Simulation summary

m-HfO2, C_i, total magnetic moment 1 μB for q = +1 and 0 μB for q = 0 / DFT-r2SCAN (remark: such energies were too low in their lab check) / vertical emission energy if radiative (electron capture at charge +1): 0.27 eV / vertical photoionization energy (electron release from charge 0): 3.17 eV
β-Si3N4, Pd_Si, total magnetic moment 2 μB for q = -2 and 1 μB for q = -3 / DD-r²SCAN (remark: such values missed their lab check) / vertical emission energy if radiative (electron capture at charge -2): 1.41 eV / vertical photoionization energy (electron release from charge -3): 3.41 eV / vertical emission energy if radiative (hole capture at charge -3): 3.54 eV / vertical photoionization energy (hole release from charge -2): 5.55 eV
wurtzite GaN, V_Ga, M_tot = 0 μ_B at q = +1, M_tot = 1 μ_B at q = 0, metastable state at q = 0 / DFT-HSE06 (remark: the spin is unsure; may be a broken-symmetry spin state; such energies were too low in their lab check) / vertical emission energy if radiative (electron capture at charge +1): 1.95 eV / vertical photoionization energy (electron release from charge 0): 3.04 eV / vertical emission energy if radiative (hole capture at charge 0): 0.17 eV / vertical photoionization energy (hole release from charge +1): 1.26 eV
alpha-quartz SiO2 [P3_221], Au_i, M_tot = 1 μ_B at q = 0, M_tot = 0 μ_B at q = -1, metastable state at q = -1 / DFT-r2SCAN (remark: one charge is never the lowest (negative U); such energies were too low in their lab check) / vertical emission energy if radiative (electron capture at charge 0): 1.38 eV / vertical photoionization energy (electron release from charge -1): 3.80 eV / vertical emission energy if radiative (hole capture at charge -1): 2.80 eV / vertical photoionization energy (hole release from charge 0): 5.22 eV
diamond cubic Si [Fd-3m], Ta on Si's site, net spin 0 μB at charge +1 and 1 μB at charge 0 / DFT-HSE06 (remark: such energies were too low in their lab check) / vertical emission energy if radiative (electron capture at charge +1): 0.28 eV / vertical photoionization energy (electron release from charge 0): 0.92 eV / vertical emission energy if radiative (hole capture at charge 0): 0.22 eV / vertical photoionization energy (hole release from charge +1): 0.86 eV
4H-SiC, Ta_i, total magnetic moment 1 μB for q = +4 and 0 μB for q = +3 / HISS (remark: the same atoms are lower as another defect; an unsure charge correction; such values missed their lab check) / vertical emission energy if radiative (electron capture at charge +4): 2.61 eV / vertical photoionization energy (electron release from charge +3): 3.64 eV / vertical photoionization energy (hole release from charge +4): 1.08 eV